{"compound": "amorphous SiO2 with an areal fluorine density of 4.1 atoms/nm²", "system": "etch step (*O)SiF3 + *Si-F → *O-*Si + SiF4(g), where the two that stay were already bonded before the step (SiF4 leaving, with a neighbour's F; once the site has reacted with 1 HF), at the Si that starts bonded to F at 1.56, F at 1.57, F at 1.57 and O at 1.61 Å, whose 1.61 Å bond breaks, 1.45 nm² cell", "method": "rev-vdW-DF2//r2SCAN+rVV10", "remark": "r2SCAN+rVV10 missed its lab check on barriers; one patch of a glass that a learned potential made; one site of one small amorphous model; the products lie above the transition state; the saddle covers only part of the step; the saddle may be that of another motion; the surface is metastable, as it has a lower form", "activation barrier [eV]": 2.68, "overall barrier (largest rise from any state to a later one, desorption included) [eV]": 2.99}